Computed values

| Formula | Space group | System | Theory | Remark | Result |
|---|---|---|---|---|---|
| Hf(HCl)CpNCl adsorbed on Hf/N-terminated HfN(100) | - | - | r2SCAN+rVV10//rev-vdW-DF2 | the same calculation in rev-vdW-DF2 missed its lab check; some starts fell apart, so it may be short-lived | formation energy (against Hf(s), CH4(g), HCl(g), NH3(g) and H2(g)) 0.55 eV |
| amorphous ternary oxide containing indium and zinc in a mole ratio of 1 to 3 | - | Zn atom (bonded to 5 O; 3.36 Å from the defect) at an O vacancy holding two H (charge 0; as two H on metals; the missing O was bonded to 3 In and 1 Zn; nearest metals In at 1.7 Å, Zn at 2.3 Å, In at 2.4 Å, In at 2.7 Å and In at 3.6 Å) | HSE06 on r2SCAN geometries | such values missed their lab check; a learned potential made the glass | quadrupole coupling C_Q of ⁶⁷Zn 24.1 MHz |
| aqueous [Mn(C2H3N3)2(H2O)4]²⁺ | - | octahedral, sextet, ligand bound by 2 ring N, protonated at ring N ×2; ligand, in any protonation state: 1,2,4-triazole | B3LYP-D4/C-PCM with no outer waters | - | highest harmonic wavenumber 3835 cm-1 |
| Sc- and H-doped o-Hf0.5Zr0.5O2 (Pca2₁), Sc on 3.12% of cation sites and H on 1.56% of anion sites | - | stress-free, one quasi-random Zr16Hf15ScO63H cell | r2SCAN+rVV10 | - | effective coordination number of Sc 6.9; mean bond length of Sc 2.151 Å; effective coordination number of Hf 6.8; mean bond length of Hf 2.132 Å; effective coordination number of Zr 6.8; mean bond length of Zr 2.144 Å |
| amorphous In-Ga-Zn oxide (In:Ga:Zn = 1:3:2) | - | Zn atom (bonded to 4 O; 3.34 Å from the defect) at an O vacancy (charge 0; the missing O was bonded to 2 In and 1 Ga; nearest metals In at 1.3 Å, In at 1.8 Å, Ga at 2.9 Å, Zn at 3.3 Å and Zn at 3.5 Å) | r2SCAN meta-GGA | such values missed their lab check; a learned potential made the glass | quadrupole coupling C_Q of ⁶⁷Zn 30.4 MHz; field-gradient asymmetry η 0.55 |
| a free-standing (111) film of 6 cation layers cut from monoclinic (P21/c) HfO2 | - | bare, doped with 1 Al for Hf and 1 interstitial H per 49 Å² cell, dopants in the second cation layer | one-shot HSE06 on r2SCAN+rVV10 orbitals and geometries | not checked against measurements | solution energy (taking up corundum and H2O and giving off monoclinic HfO2) 0.853 eV per Al |
| hexagonal lanthana | - | Al–Hf defect pair (AlLa–HfLa), charge -1, C1 symmetry, local vibrational mode: the 3rd highest of 4 found about its light atoms, mostly of atoms other than the defect's Al | HSE06 at r2SCAN's lattice | its lab check passed, but had no case like this | harmonic wavenumber 666 cm-1 |
| initially unpassivated, dimerized diamond (100) in the symmetric (2×1) structure, after adsorbing 7.9 oxygen atoms per nm² | - | 1.01 nm² cell | r2SCAN+rVV10 | a rebuilt layer, which a real surface needn't reach; r2SCAN+rVV10's magnetism here may be an artefact | number of broken back bonds in the cell 6 |
| wurtzite gallium(III) nitride | #186 | S–Sn defect pair (SN–SnGa), net spin 0 μB at charge +2 and 1 μB at charge +1, in a metastable form at charge +2 | r2SCAN meta-GGA | the pair isn't bound at some charges; such barriers missed their lab check, and real ones can be far lower | classical capture barrier from the configuration-coordinate curves (hole capture at charge +1) 0.95 eV |
| amorphous mixed oxide of indium, gallium and zinc in the atomic proportions 3:1:1 | - | O atom (bonded to 1 In and 2 Ga; 2.61 Å from the defect) at interstitial H (charge +1; as a hydroxyl; nearest metals In at 2.4 Å, Zn at 2.6 Å, In at 2.6 Å, In at 2.9 Å and Ga at 3.0 Å) | r2SCAN meta-GGA | not checked against measurements; a learned potential made the glass; without the cell's charged background, about 0.2 eV higher per unit of positive charge; with the core hole its sign may differ | initial-state O 1s binding-energy shift (relative to its element's mean in the defect-free film) -0.06 eV; initial-state O 1s binding-energy shift (relative to the same atom without the defect) -0.08 eV |
| molybdenum phosphide (MoP) | #187 | Be incorporated on the P sublattice (BeP), rich limits set by the pure elements or spontaneous vacancies, ignoring other compounds | optB86b-vdW on r2SCAN geometries | not checked against measurements | solution energy (Mo-rich, Be from bulk Be) 0.17 eV; solution energy (P-rich, Be from bulk Be) 1.54 eV |
| amorphous mixed oxide of indium, gallium and zinc in the atomic proportions 2:3:1 | - | O atom (bonded to 2 In and 2 Ga at 1.95 to 2.30 Å), defect-free, quenched sample 8 | HSE06 on r2SCAN geometries | such values missed their lab check; a learned potential made the glass | quadrupole coupling C_Q of ¹⁷O 2.48 MHz |
| wurtzite BeO with Mg on 4.17% of the cation sites | - | stress-free, one quasi-random Be46Mg2O48 cell, uniform polarization reversal through the layered hexagonal structure | r2SCAN+rVV10 | - | spontaneous polarization (half the charge switched along c) 121.6 μC/cm²; mean travel of the anions relative to the cations 1.070 Å; effective charge of an anion over its travel -1.98 e |
| zirconium orthosilicate (ZrSiO4) | #141 | La incorporated on the Zr sublattice (LaZr), charge 0, spin 1/2, about C1 symmetry, nucleus: O with 1 Si at 1.64 Å and 2 Zr at 2.14 to 2.28 Å, 2.72 Å from the atom with the most spin | HSE06 hybrid DFT | the defect's images may have set the spin's place | isotropic ¹⁷O hyperfine coupling a -5.08 MHz; axial ¹⁷O hyperfine coupling b (A∥ = a + 2b) -2.18 MHz; quadrupole coupling eQVzz/h of ¹⁷O 3.20 MHz; field-gradient asymmetry η 0.82; net spin on the atom (in its Voronoi cell) 0.011 electrons; net s spin on the atom (in its PAW sphere) 0.001 electrons |
| unsupported (101) nanosheet comprising 2 cationic layers of t-HfO2 (P42/nmc) | - | indexed on a 3.6 × 3.6 × 5.2 Å cell, with 4 × (O replaced by 2 F) on each face per 45 Å² cell | r2SCAN+rVV10 | not checked against measurements; the film left that phase as it relaxed, and what it became depends on the search | mean bond length of F bound to 3 cations (inside the film) 2.26 Å; mean Bader charge of F bound to 3 cations (inside the film) -0.79 e |
| surface reaction SiClI_ads → SiI_ads + Cl_ads on CoSi2(110), Co/Si termination | - | - | rev-vdW-DF2 | this method missed its lab check; the barrier may be too low, as DFT didn't follow the whole path | activation barrier from the adsorbed reactant 0.40 eV |
| adsorbate-free Ta(110) | - | surface Ta atom (bonded to 10 Ta, and to C of the adsorbate; level with the adsorbate-free surface's top heavy atom) beside reacted Pt(MeCp)Me3 (split into C8H13Pt (on Ta) and CH3 (on Ta)), coverage 0.81 per nm² | PBEsol ΔSCF on r2SCAN+rVV10 geometries | its lab check passed, but had no case like this; other products may be lower | core-level Ta 4f7/2 binding energy (from the Fermi level, calibrated to one measured line) 21.86 eV; core-level Ta 4f7/2 binding-energy shift (relative to the substrate's own line) 0.29 eV |
| an α-In2Se3-type monolayer of AlGaS2Se (S-Al-Se-Ga-S from the bottom) | - | the polar form is the one with its fourfold metal below, in a form that is polar, but stacked as AbBaC, on its own relaxed lattice | GGA-PBEsol | not checked against measurements | energy relative to the polar form -14.95 meV per 5-atom cell |
| RuCl2(CO)3(ads) → RuCl(CO)3(ads) + Cl(ads) on Ru(0001) at a Cl precoverage of 3.9 nm⁻² | - | 1.02 nm² cell | optB88-vdW//rev-vdW-DF2 | the same calculation in rev-vdW-DF2 missed its lab check on clean surfaces' barriers | energy of the transition state less that on the clean surface, both relative to the gas 0.89 eV |
| clean InP(110) slab | - | band of the antisymmetric Mo-O stretch of O bonded to In and Mo (one mode per cell) at the reacting site after the step MoO2Cl2 → MoO2Cl* + Cl*, 1.5 nm² cell | rev-vdW-DF2 | the product may have lower forms | mean length of the stretching bonds 1.734 Å |
| bare Ag(111) substrate | - | ordered monolayer of the phosphonic acid C6H7O3P (R-PO(OH)2 → RPO3H* + ½ H2, R = phenyl), 3.97 molecules per nm², 2 per cell | BEEF-vdW on rev-vdW-DF2 geometries | not checked against measurements | reaction energy per molecule (from the uncoated surface and the gas, negative if favourable) -0.98 eV; work function of the uncoated surface 4.67 eV |
| rhombohedral perovskite LAO | - | Ge incorporated on the Al sublattice (GeAl) | DD-RSH-CAM | r2SCAN misplaces the host's 4f levels; a lower state may be missing; the host's gap may be too wide; this method missed its lab check | transition level above valence band (+1/-1) 6.27 eV; transition level below conduction band (+1/-1) 0.15 eV |
| α-cristobalite SiO2(101) surface with a coverage of 4.9 Cl/nm² | - | etch step (*O)2SiCl2 + Cl2(g) → (*O)SiCl3 + *OCl (Cl2 breaking the Si-O back bond; once the site has reacted with 1 HCl), 1.63 nm² cell | HSE06-D3(BJ)//r2SCAN+rVV10 | r2SCAN+rVV10 missed its lab check on barriers; a lower path may exist | activation barrier (from the adsorbed state) 2.91 eV; transition-state energy (relative to the separated reactants) 2.62 eV; reverse barrier 1.32 eV; overall barrier (largest rise from any state to a later one) 2.91 eV |
| the reaction Si2Cl6* → 2 SiCl3* on Si-terminated C54-TiSi2(111) precovered with 3.3 (Cp) per nm² | - | 1.82 nm² cell | r2SCAN+rVV10//rev-vdW-DF2 | the same calculation in rev-vdW-DF2 missed its lab check on clean surfaces' barriers; only an estimate, as no saddle converged | activation barrier from the adsorbed reactant 2.61 eV; energy of the transition state relative to the gas-phase reactant 2.03 eV |
| hexagonal cadmium sulphide | - | Re incorporated on the Cd sublattice (ReCd) | r2SCAN+rVV10 | - | Bader charge of the Re atom (defect charge +3) 1.41 e; Bader charge of the Re atom (defect charge +2) 1.27 e; Bader charge of the Re atom (defect charge +1) 1.11 e |
| Zr-substituted perovskite PbTiO3 (6 Zr on Ti sites per 8 formula units) | - | one quasi-random cell, stress-free, space group Cc | DD-PBE0 on r2SCAN+rVV10 geometries | not checked against measurements | calculated band gap 3.90 eV |
| α-aluminum oxide | - | C–C defect pair (CAl–CAl), charge +3, spin 1/2, about C1 symmetry, nucleus: O with 3 Al at 1.80 to 1.84 Å, 2.63 Å from the atom with the most spin | r2SCAN on HSE06 geometries | - | quadrupole coupling eQVzz/h of ¹⁷O 3.62 MHz; net spin on the atom (in its Voronoi cell) 0.042 electrons |
| amorphous InGaZnO4 surface at a coverage of 6.9 OH per nm² | - | N atom (in C12H33HfN4; bonded to H, 2 C and Hf) of reacted Hf(NEtMe)4 (turned into C12H33HfN4 (with H from the slab, on Ga and O)), coverage 0.43 per nm² | r2SCAN on r2SCAN+rVV10 geometries | one small patch, and a learned potential made the glass; the surface is metastable, as it has a lower form; other products may be lower | Bader charge of N (ground state) -1.17 e; Bader charge of N (with the core hole, counting its charge) -1.20 e; adsorbate's gain of Bader electrons with the core hole (which overstates the charge transfer) 0.12 |
| bare anatase-phase TiO2 (101) substrate | - | Cl atom (bonded to H, and to Ti of the surface; donating an H bond to O) of intact adsorbed HCl, coverage 0.86 per nm² | PBEsol ΔSCF on r2SCAN+rVV10 geometries | its lab check passed, but had no case like this | core-level Cl 2p3/2 binding energy (from the vacuum level of the adsorbate-free surface, calibrated to one measured line) 205.52 eV |
| (110) MgF2 | - | reaction Mg* + 2 F* + H2O(g) → Mg vacancy + MgF(OH)(g) + HF(g) at a top Mg atom (originally bonded to 5 F), 1.58 nm² cell | RPBE//r2SCAN+rVV10 | r2SCAN+rVV10 missed its lab check on which materials etch | overall reaction energy per atom removed 5.07 eV |
| dinickel silicide (Ni2Si) | #62 | Zn incorporated on the Si sublattice (ZnSi), rich limits set by the pure elements or spontaneous vacancies, ignoring other compounds | PBEsol on r2SCAN geometries | not checked against measurements | solution energy (Ni-rich, Zn from bulk Zn) -0.87 eV; solution energy (Si-rich, Zn from bulk Zn) 1.00 eV |
| 180° domain wall on (110) in polar orthorhombic (Pca21) Hf0.75Zr0.25O2 | - | a twin that exchanges a and b, by the operation (b,-a,-c), cations ordered with one Zr in each 12-atom cell | r2SCAN+rVV10 | not checked against measurements | calculated band gap (of a single domain, on the supercell's k-mesh) 4.71 eV; calculated band gap (with the walls, on the supercell's k-mesh) 4.57 eV; valence band edge relative to a single domain's 0.06 eV; conduction band edge relative to a single domain's -0.07 eV |